At the DFT-PBEsol level, ordered Sc0.75Al0.25N (C2/m) (-0.8% (001) biaxial strain) (remark: without LO-TO splitting) shows a highest-frequency Γ mode without LO–TO splitting of 674 cm-1.

At the DFT (LDA) level, D022 zirconium trialuminide (remark: without LO-TO splitting) shows a highest-frequency Γ mode without LO–TO splitting of 344 cm-1.

At the PET-OMAD-S (machine-learned potential) level, Si2CGe (P3m1) shows a cell volume per atom of 15.0 Å3/atom.

According to GFN1-xTB (tight binding), ordered W0.5Mo0.5SSe (P3m1) ([11-20]–[0001] shear strain: +2.4%) has a strain energy of 0.304 meV per atom and a τ_shear of 0.217 GPa.

At the DFT (LDA) level, ZrTiCl8 (P2) shows a cell volume per atom of 23.5 Å3/atom.

According to DFT-PBE, ordered W0.5Mo0.5N (P-3m1) (uniaxial [0001] strain of +1%) has a mean transverse strain ε_trans of -0.251 %.

According to DFT-PBEsol, La3Mn3Al2C2 (P-4m2) (at 8 GPa) has a cell volume per atom of 17.2 Å3/atom.

At the PET-OMat-S (machine-learned potential) level, Ti3NbCo12 (Cmmm) (-2.25% biaxial strain in the (010) plane) shows a cell volume per atom of 11.3 Å3/atom.

At the DFT-HSE06 level, ordered K0.5Li0.5TaO3 (R3m) shows a theoretical direct gap Eg,dir of 3.320 eV.

At the GFN1-xTB (tight binding) level, In3GaPAs3 (R3m) (+3% uniaxial strain along [11-20]) shows a cell volume per atom of 26.4 Å3/atom.

According to PET-MAD-S 1.6 (machine-learned potential), ordered Ge0.5Si4.5C2 (Cm) (+0.5% (100) biaxial strain) has a strain energy of 0.667 meV per atom and a mean in-plane stress σ∥ (positive = tensile) of 1.422 GPa.

According to PET-OMat-S (machine-learned potential), MoCSi (I4mm) (-1.6% (001) biaxial strain) has a cell volume per atom of 12.0 Å3/atom.

According to MACE-MPA-0 (machine-learned potential), Cu2SiP2 (Pmmm) (at 5 GPa) (remark: doubtful: it relaxed to a cell whose proportions differ from the given one's by over 8%) has a cell volume per atom of 14.5 Å3/atom.

According to PET-MAD-S 1.6 (machine-learned potential), 3C-SiC (F-43m) has a total-energy difference E − E_R3m of -2.29 meV per atom.

According to DFT (LDA), Ge3Si3C (Cm) has a density of electronic states g(E) within roughly 0.4 eV on either side of the Fermi level of 0.069 states/eV per atom.

At the DFT-r2SCAN level, PtCoNi2Si4 (Pm) (remark: doubtful: it includes the strain energy of another functional's geometry) shows a formation enthalpy of -0.54 eV atom⁻¹.